{"formula": "SnCdCs2", "sg": "Cmcm, orthorhombic", "xc": "r2SCAN + spin-orbit coupling", "spin splitting of the valence band [meV]": 0.00, "valence-band spin-splitting strength αv [eV Å]": 0.00, "conduction-band spin splitting Δc [meV]": 0.00, "spin-splitting coefficient α for conduction electrons [eV Å]": 0.00}
{"formula": "C2H9B3Cl2N4", "sg": "P-1, triclinic", "xc": "r2SCAN + spin-orbit coupling", "spin splitting of the valence band [meV]": 0.00, "valence-band spin-splitting strength αv [eV Å]": 0.00, "conduction-band spin splitting Δc [meV]": 0.00, "spin-splitting coefficient α for conduction electrons [eV Å]": 0.00}
{"formula": "WLa2O6", "sg": "P21/c, monoclinic", "xc": "r2SCAN + spin-orbit coupling", "spin splitting of the valence band [meV]": 0.00, "valence-band spin-splitting strength αv [eV Å]": 0.00, "conduction-band spin splitting Δc [meV]": 0.00, "spin-splitting coefficient α for conduction electrons [eV Å]": 0.00}
{"formula": "CaGeBr4", "sg": "C2/m", "xc": "r2SCAN + spin-orbit coupling", "spin splitting of the valence band [meV]": 0.00, "valence-band spin-splitting strength αv [eV Å]": 0.00, "conduction-band spin splitting Δc [meV]": 0.00, "spin-splitting coefficient α for conduction electrons [eV Å]": 0.00}
{"formula": "Au2BaGeSe3S", "sg": "P1, triclinic", "xc": "r2SCAN + spin-orbit coupling", "spin splitting of the valence band [meV]": 27, "valence-band spin-splitting strength αv [eV Å]": 0.28, "conduction-band spin splitting Δc [meV]": 5, "spin-splitting coefficient α for conduction electrons [eV Å]": 0.17}
{"formula": "InIBr2", "sg": "P-1, triclinic", "xc": "r2SCAN + spin-orbit coupling", "spin splitting of the valence band [meV]": 0.00, "valence-band spin-splitting strength αv [eV Å]": 0.00, "conduction-band spin splitting Δc [meV]": 0.00, "spin-splitting coefficient α for conduction electrons [eV Å]": 0.00}
{"formula": "C16H16ClNO3S", "sg": "P21, monoclinic", "xc": "r2SCAN + spin-orbit coupling", "spin splitting of the valence band [meV]": 0.00, "conduction-band spin splitting Δc [meV]": 0.00}
{"formula": "NaBi2RhO6", "sg": "R3", "xc": "r2SCAN + spin-orbit coupling", "spin splitting of the valence band [meV]": 91, "conduction-band spin splitting Δc [meV]": 66, "spin-splitting coefficient α for conduction electrons [eV Å]": 0.30}
{"formula": "YHS", "sg": "P-6m2, hexagonal", "xc": "r2SCAN + spin-orbit coupling", "spin splitting of the valence band [meV]": 0.00, "conduction-band spin splitting Δc [meV]": 0.00}
{"formula": "PuCaK2O6", "sg": "Fm-3m, cubic", "xc": "r2SCAN + spin-orbit coupling", "spin splitting of the valence band [meV]": 0.00, "valence-band spin-splitting strength αv [eV Å]": 0.00, "conduction-band spin splitting Δc [meV]": 0.00, "spin-splitting coefficient α for conduction electrons [eV Å]": 0.00}
{"formula": "Ge7Si25", "sg": "P1, triclinic", "xc": "r2SCAN + spin-orbit coupling", "spin splitting of the valence band [meV]": 0.00, "conduction-band spin splitting Δc [meV]": 1}
{"formula": "Ba3As2P", "sg": "P-62m, hexagonal", "xc": "r2SCAN + spin-orbit coupling", "spin splitting of the valence band [meV]": 0.00, "conduction-band spin splitting Δc [meV]": 0.00}
{"formula": "C11H17ClO3Pd", "sg": "P-1", "xc": "r2SCAN + spin-orbit coupling", "spin splitting of the valence band [meV]": 0.00, "valence-band spin-splitting strength αv [eV Å]": 0.00, "conduction-band spin splitting Δc [meV]": 0.00, "spin-splitting coefficient α for conduction electrons [eV Å]": 0.00}
{"formula": "HfSiTe4", "sg": "Cmc21, orthorhombic", "xc": "r2SCAN + spin-orbit coupling", "spin splitting of the valence band [meV]": 11, "valence-band spin-splitting strength αv [eV Å]": 0.27, "conduction-band spin splitting Δc [meV]": 4}
{"formula": "Ga2HgTeS3", "sg": "P1, triclinic", "xc": "r2SCAN + spin-orbit coupling", "spin splitting of the valence band [meV]": 8, "valence-band spin-splitting strength αv [eV Å]": 0.37, "conduction-band spin splitting Δc [meV]": 7, "spin-splitting coefficient α for conduction electrons [eV Å]": 0.41}
{"formula": "Na5H7S4O18", "sg": "P-1", "xc": "r2SCAN + spin-orbit coupling", "spin splitting of the valence band [meV]": 0.00, "valence-band spin-splitting strength αv [eV Å]": 0.00, "conduction-band spin splitting Δc [meV]": 0.00, "spin-splitting coefficient α for conduction electrons [eV Å]": 0.00}